| compound | space group | system | theory | remark | result |
|---|---|---|---|---|---|
| bare Si0.5Ge0.5(100), with buckled dimers (p(2×2)) | - | one impact of a neutral 50 eV Ar atom, incident along the normal, on a line that passes 0.80 Å from Ge at the top and 1.81 Å from Ge 1.5 Å below the top, slab at 0 K, depths below the host's highest atom, negative above it | r2SCAN molecular dynamics | one trajectory, not a mean | depth of the impinging particle after 24.1 fs of simulation time -0.66 angstrom; depth of the impinging particle after 30.4 fs of simulation time -0.35 angstrom; depth of the impinging particle after 42.5 fs of simulation time 0.15 angstrom; depth of the impinging particle after 75.5 fs of simulation time 0.70 angstrom; depth of the impinging particle after 198.7 fs of simulation time -0.75 angstrom; depth of the impinging particle after 276.7 fs of simulation time -1.86 angstrom |
| SiC | P63mc, #186 | C-site S at the Si core of the vacancy-type Frank partial dislocation, 4H polytype, Burgers vector 1/4[0001], line along ⟨11-20⟩, fault plane (0001), lowest core structure found, one defect per 12.3 Å of line | DFT (r2SCAN) | - | nearest-neighbor distance of S in bulk, q = +2 2.18 angstrom; Löwdin atomic charge on S in the bulk (q = +2) 0.00 e |